Computed values

Within HSE06 on r²SCAN geometries, an In atom (bonded to 6 O; 2.67 Å from the defect) at interstitial H (charge -1; as a hydroxyl; nearest metals In at 2.5 Å, In at 2.7 Å, In at 2.8 Å, In at 3.2 Å and In at 3.3 Å) in amorphous In-Ga-Zn oxide (In:Ga:Zn = 4:1:1) (remark: such values missed their lab check, which had only other elements; a learned potential made the glass; metals trap two of the electrons, and in HSE06 such forms are almost never as stable as charge +1; includes a lasting rearrangement of the glass) is found to have a quadrupole coupling C_Q of ¹¹⁵In of 105 MHz.
Within optB86b-vdW, the AbC AcB-stacked antiparallel heterobilayer of CdI2-type ZnBr2 (top) and ZrSe2 (bottom) (sites lettered from the bottom, anions in capitals, strained to a common lattice) (remark: not checked against measurements) is found to have a valence band maximum relative to the vacuum above of -5.542 eV and a conduction band minimum relative to the vacuum above of -5.173 eV.
Within HSE06, a tin-for-zinc substitution in ordered Mg0.125Zn0.875Se (F-43m) (an ordered alloy, on the 4b site with 4 Se neighbours at a mean 2.47 Å) (remark: the host's gap may be too narrow) is found to have a transition level above valence band (+2/+1) of 1.21 eV, a transition level below conduction band (+2/+1) of 1.29 eV, a transition level above valence band (+1/0) of 1.56 eV and a transition level below conduction band (+1/0) of 0.94 eV.
Within r2SCAN, an O atom (bonded to 3 In and 1 Ga; 2.78 Å from the defect) at an O vacancy holding two H (charge 0; as two H on metals; the missing O was bonded to 1 In and 2 Ga; nearest metals Ga at 1.9 Å, Ga at 2.0 Å, In at 2.5 Å, In at 3.1 Å and In at 3.3 Å) in amorphous In-Ga oxide (In:Ga = 2:1) (remark: such values missed their lab check; a learned potential made the glass) is found to have a quadrupole coupling C_Q of ¹⁷O of 2.66 MHz and a field-gradient asymmetry η of 0.63.
Within r²SCAN+rVV10, the etch step (*Ge)GeBr3 + Br2(g) → *GeBr + GeBr4(g) (Br2 breaking the last Ge-Ge back bond) on Ge(111) with a monolayer of H (one on each outermost Ge atom) (1.25 nm² cell) (remark: not checked against measurements) is found to have a reaction energy (from the separated reactants to the separated products) of -1.69 eV.
Within binary-encounter-Bethe (BEB) theory on Hartree-Fock orbitals with an ωB97M-V threshold, gaseous Mn(CO)2 (name: dicarbonylmanganese) (remark: not checked against measurements) is found to have a total electron-impact ionization cross section at 8 eV of 0.324 Å², a total electron-impact ionization cross section at 10 eV of 0.783 Å², a total electron-impact ionization cross section at 12 eV of 1.17 Å² and a total electron-impact ionization cross section at 15 eV of 1.69 Å².
Within r²SCAN+rVV10, a bilayer of BiTeBr (Te-Bi-Br from the bottom) with its upper layer shifted 7/12 of the cell's long diagonal from AbC CaB stacking (sites lettered from the bottom, anions in capitals, AbC AbC is at 1/3) (remark: not checked against measurements) is found to have an energy relative to AbC AbC stacking of 14.64 meV per unit cell, an interlayer spacing between the facing atomic planes of 3.276 Å and an electrostatic potential step (vacuum above minus below) of -1577.0 mV.
An O atom (bonded to 1 In and 3 Zn; 2.77 Å from the defect) at an O vacancy holding two H (charge +2; as one H on metal and a hydroxyl; the missing O was bonded to 4 Zn; nearest metals Zn at 1.9 Å, Zn at 1.9 Å, Zn at 2.1 Å, Zn at 3.2 Å and Zn at 3.4 Å) in amorphous In-Zn-O with In:Zn = 1:3 was studied in HSE06 on r²SCAN geometries (remark: such values missed their lab check; a learned potential made the glass), where its quadrupole coupling C_Q of ¹⁷O equals -2.05 MHz.
The reaction O-H* + AsCl3 → O-AsCl2* + HCl (first ligand exchange) on hydroxylated monoclinic HfO2(-111), with 2.3 terminal OH and 2.3 bridging OH per nm² (1.31 nm² cell) was studied in rev-vdW-DF2//r²SCAN+rVV10 (remark: not checked against measurements; the reference surface relaxed to a lower form; the surface rearranged as it relaxed), where its reaction energy (from the separated reactants to the separated products) equals -0.53 eV, its reaction energy (from the separated reactants to the separated products, at the best site found) equals -0.67 eV, its reaction energy (from the separated reactants to the adsorbed products, before desorption) equals -0.90 eV and its desorption energy of the gaseous product equals 0.36 eV.
Within r²SCAN+rVV10, a surface N atom (bonded to 2 Si, and to W of the adsorbate; 0.2 Å below the adsorbate-free surface's top heavy atom; one of 3 alike) beside intact adsorbed W(NtBu)2(NMe2)2 on adsorbate-free β-Si3N4(0001) (coverage 0.67 per nm²) (remark: the surface is metastable, as it has a lower form; partly dissociated, with a bond stretched by over 18%) is found to have a shortest bond length N-Si of 1.67 Å, a longest bond length N-Si of 1.73 Å and a bond length N-W (to the adsorbate) of 2.39 Å.
Within HISS, Y on Zr's site in ZrSiO4 (I41/amd) (net spin 1 μB at charge 0 and 0 μB at charge -1) (remark: such values missed their lab check) is found to have an effective phonon energy (charge 0, along the 0/-1 configuration coordinate) of 35 meV, a relaxation energy (charge -1, from the geometry of charge 0) of 1.79 eV, a Huang Rhys factor (charge -1, from the geometry of charge 0) of 41, an effective phonon energy (charge -1, along the 0/-1 configuration coordinate) of 40 meV and an emission width at 0 K (electron capture at charge 0) of 0.68 eV.
the splitting of N2* into 2 N* on Si-terminated NbSi2(10-12) with Si precoverage of 15.6 per nm² (1.53 nm² cell) was studied in r²SCAN+rVV10//rev-vdW-DF2 (remark: the same calculation in rev-vdW-DF2 missed its lab check on clean surfaces' barriers; the surface itself rearranges; the layer rearranges into a lower form than its reference; an adsorbed state may be short-lived; the layer has a lower arrangement that the search missed; the barrier may be far too high, as the path may not begin at the reactant's lowest pose; the layer is metastable), where its activation barrier from the adsorbed reactant equals 1.22 eV.